Calculations on Au3TaS4 in P-43m with DFT-PBEsol yield a volume of 25 Å³/atom.
With PBEsol+SOC, we obtain for VMnIrNi in Pmmm (+1% uniaxial strain along [100]) (remark: doubtful) a density of states within about 0.2 eV of the Fermi level of 0.968 states/eV per atom, a largest spin moment on one atom of 2.506 μB and a largest orbital moment on one atom, in size of 0.032 μB.
Calculations on TaNbO2Br4I2 in Cm with SevenNet-l3i5+D3(BJ) (machine-learned potential) yield a bulk modulus of 23 GPa.
Calculations on LaBiAl₂O₆ in I4mm, #107 with r²SCAN+D3(BJ)-ATM yield a mean electronic relative permittivity of 5.071, a long-wavelength refractive index (mean over directions) of 2.252 and a birefringence (extraordinary less ordinary index) of -0.100.
Calculations on ZrNbMoP3 in R3 (on the lattice of TaNbMoP3) with TM yield a density of states within about 0.2 eV of the Fermi level of 0.173 states/eV per atom.
With N12-SX, we obtain for La₂H₂Te₂SeS in Pm, #6 a volume of 27 Å³/atom.
Calculations on Cs₄TlF₅ in I4, #79 with PET-MAD-S 1.6 (machine-learned potential) yield a volume of 26 Å³/atom.
With DFT-r2SCAN, we obtain for CdTiTa in P4/nmm, #129 a phonon-limited resistivity at 300 K of 31 μΩ cm.
Calculations on NaYSeTe in I2₁2₁2₁, #24 with MN12-SX yield a theoretical smallest direct gap of 2.987 eV.
With PET-OMat-S (machine-learned potential), we obtain for YZrIn in P63/mmc (remark: without LO-TO splitting) a highest zone-center phonon frequency of 171 cm-1.
With DFT-r2SCAN, we obtain for Ni₄Ag in C2/m, #12 a net magnetic moment of 0.6 μB/atom.
Calculations on AlRh₂Si in P4/mmm, #123 with rSCAN yield a volume of 13 Å³/atom.
Calculations on Sr₂ZrO₃F₂ in P4/nmm, #129 (cell parameters taken from Sr₂TiO₃F₂) with HISS yield a theoretical band gap of 6.3 eV.
With DFT-r2SCAN, we obtain for TiTaMnNi in F-43m (+0.5% biaxial strain in the (001) plane) a lowest optical phonon at the zone centre (negative if imaginary) of 173.2 cm⁻¹.
Calculations on MgTiCu2Ga2 in P-3m1 (on the lattice of MgScCu2Ga2) with r²SCAN+D3(BJ)-ATM+SOC yield a theoretical band gap of 0.0 eV.
With LMBJ, we obtain for Cd3Zn2Se2Te3 in R3m a mean electron effective mass of 0.17 m_e.
With r²SCAN+D3(BJ), we obtain for Ca₂AlC₄ in I4/mmm, #139 a formation energy of 1.3 eV/atom.
Calculations on Sr₆HfO₈ in Fm3̄m, #225 with PET-OMAD-S (machine-learned potential) yield a shear modulus (Hill average) of 60.09 GPa, a Young's modulus (Hill average) of 148.2 GPa, an elastic constant C11 of 177.0 GPa, an elastic constant C12 of 50.55 GPa, an elastic constant C44 of 58.10 GPa and a Poisson's ratio (Hill average) of 0.233.
With SevenNet-0 (machine-learned potential), we obtain for Sr₆Ag₃AlSn₂ in C2, #5 (under uniaxial strain of +1% in the [001] direction) a volume of 35 Å³/atom.
Calculations on CoIr3Pt8 in C2/m with DFT-r2SCAN yield a net magnetic moment of 0.4 μB/atom.
With DFT-r2SCAN, we obtain for spinel CdGa2O4 in Fd-3m (remark: without LO-TO splitting) a highest zone-center phonon frequency of 720 cm-1.
Calculations on PO₂ in C2, #5 with r²SCAN+D3(BJ) yield a mean distance from the O site to its 2 nearest neighbours of 1.607 Å.
Calculations on TaTi₃Si₂Ge₂ in Pm, #6 with DFT-r2SCAN yield a formation energy of -0.6 eV/atom.
With MACE-MPA-0 (machine-learned potential), we obtain for RbCd₂BO₃Cl₂ in R32, #155 a volume of 26 Å³/atom.